Computed values

| crystal | space group | method | valence spin splitting [meV] | valence spin splitting coefficient α [eV Å] | conduction spin splitting [meV] | conduction spin splitting coefficient α [eV Å] |
|---|---|---|---|---|---|---|
| YOBr | R-3m | r²SCAN + spin-orbit coupling | 0.00 | 0.00 | 0.00 | 0.00 |
| rhombohedral rubidium palladium selenide (RbPd2Se3) | No. 166 | r²SCAN + spin-orbit coupling | 0.00 | 0.00 | 0.00 | 0.00 |